First-principles data

Task: estimate the DFT-r2SCAN result for monoclinic Mg₄ZnCdO₆ (No. 6).
Answer: theoretical VBM–CBM gap 3.19 eV